r2SCAN+SOC run on tetragonal WMoGe4 in P4/mmm, no. 123 (remark: doubtful: it includes the strain energy of another functional's geometry) finished: enthalpy of formation = 0.03 eV/atom
BEEF-vdW run on orthorhombic TiIn2 in Cmmm, no. 65, (100) facet, 8.5 Å thick layer (remark: doubtful: it includes the strain energy of another functional's geometry) finished: surface energy per unit area = 0.81 J/m2
optB88-vdW run on cubic HfTa in Pm-3m, no. 221 finished: DOS near E_F (about ±0.4 eV) = 1.696 states/eV per atom
HSE06 hybrid DFT run on Ir2Ni, slab cut parallel to the (001) plane, film thickness ~12 Å, {110}-oriented with respect to the parent cubic axes finished: calculated energy band gap = 0.00 eV
r2SCAN meta-GGA run on monoclinic TiAg2Cu3Al4 in Cm, no. 8, (010) facet, 8.3 Å thick layer finished: surface energy per unit area = 1.15 J/m2
B3LYP run on monoclinic Ba2BiTaO6, Ge-for-Ta substitution (GeTa), 1 in every 4 substituted (remark: doubtful) finished: net μ_spin per cell = 1 μB
DFT-LDA run on tetragonal ScHfTi2Sb2 in I4mm, no. 107, Mo-for-Ti substitution (MoTi), 1 in every 10 substituted finished: DOS near E_F (about ±0.4 eV) = 0.813 states/eV per atom
GGA-PBEsol run on tetragonal Ti4TaRu5 in P4/mmm, no. 123, (101) facet, 12.0 Å thick layer finished: surface energy per unit area = 3.13 J/m2
optB88-vdW run on monoclinic Hf2PtGa2 in C2/m, no. 12 finished: DOS near E_F (about ±0.2 eV) = 0.685 states/eV per atom
r2SCAN+rVV10 run on monoclinic W3MoS4Te4 in Cm, no. 8, 2D sheet, 2L finished: energy of cleavage = 0.32 J/m2
HISS run on monoclinic Rb3As2 in C2/c, no. 15 finished: calculated energy band gap = 0.00 eV
MACE-MPA-0 (machine-learned potential) run on monoclinic CoCu7 in P2_1/m, no. 11 finished: bulk elastic modulus = 137 GPa
HSE06 hybrid DFT run on tetragonal La4CoTe2 in I4/mmm, no. 139, (100) facet, 7.3 Å thick layer (remark: doubtful: it includes the strain energy of another functional's geometry) finished: surface energy per unit area = 0.54 J/m2
SevenNet-l3i5 (machine-learned potential) run on tetragonal V14MoIr in P4/mmm, no. 123, neutral Ir-on-vanadium antisite (Ir_V) (site 2 of 5), 32-atom simulation cell, with respect to the elemental phases finished: formation enthalpy = -0.71 eV
HSEsol run on monoclinic SrYAgSe3 in P2_1/m, no. 11, (100) facet, 8.0 Å thick layer finished: E_vac − E_VBM = 6.04 eV
DFT-LDA run on Cu2ZrS3, neutral S vacancy defect (VS) (next to 2 Cu and 2 Zr) in a sheet, calculated in a cell of 36 atoms finished: electron affinity = 4.93 eV
N12 run on trigonal CaMg2S3 in P-3m1, no. 164, (10-10) facet, 9.8 Å thick layer finished: electron affinity = 3.05 eV
r2SCAN meta-GGA run on tetragonal WRh2Al in P4/mmm, no. 123 finished: second-order elastic constant C33 = 399.7 GPa, second-order elastic constant C44 = 178.6 GPa, Poisson's ratio (Hill) = 0.255, polycrystalline longitudinal sound velocity = 6.135 km/s, aggregate shear-wave velocity V_S = 3.518 km/s, θ_D^el = 484.0 K
HSE06 hybrid DFT run on tetragonal FeCoNi4S8 in I-4m2, no. 119, neutral S-on-Ni antisite (SNi), 28-atom simulation cell, with respect to the elemental phases (remark: doubtful: it includes the strain energy of another functional's geometry) finished: formation enthalpy = 3.53 eV
r2SCAN+D3(BJ) run on monoclinic Pt3S3Te2Se in Cm, no. 8 finished: V/N = 21.5 Å^3/atom
PET-OMat-S (machine-learned potential) run on monoclinic Ni3Cu4 in C2/m, no. 12 finished: lowest optical phonon frequency at Γ (imaginary shown as negative) = 118.6 cm^-1
SevenNet-0 (machine-learned potential) run on orthorhombic Pt2PdGe in Fmmm, no. 69, Sn-for-Ge substitution (SnGe), 1 in every 8 substituted finished: substitution energy = -0.01 eV
HSE06 hybrid DFT run on orthorhombic SrMgPd in Pnma, no. 62, (100) facet, 11.3 Å thick layer finished: electron work function = 3.63 eV
r2SCAN+D3(BJ) run on Y2ZrAs3 in I4/mmm, (110) surface, 5.6 Å film finished: DOS near E_F (about ±0.2 eV) = 0.270 states/eV per atom